{"formula": "Bi2Ba5P", "sg": "P-1", "xc": "HSEsol", "density of states within about 0.4 eV of the Fermi level [states/eV per atom]": 0.495}